First-principles data

revPBE gives alpha-GeTe [R3m] (+0.75% biaxial strain in the (0001) plane) an energy relative to the unstrained cell of 1.014 meV/atom and a mean in-plane stress, positive in tension of 0.617 GPa.
rigid-ion Morse (force field) predicts that diopside (CaMgSi2O6) [C2/c] (+1.5% uniaxial strain along [010], other dimensions held) has an energy relative to the unstrained cell of 1.249 meV/atom and a uniaxial stress, positive in tension of 2.320 GPa.
PBE gives Ba2CaMoO6 [Fm-3m] (-1.5% biaxial strain in the (001) plane) an energy relative to the unstrained cell of 5.794 meV/atom and a mean in-plane stress, positive in tension of -3.963 GPa.
PET-OMAD-S (machine-learned potential) gives spinel ZnIn2O4 (+1% uniaxial strain along [110]) an energy relative to the unstrained cell of 0.572 meV/atom and a uniaxial stress, positive in tension of 1.471 GPa.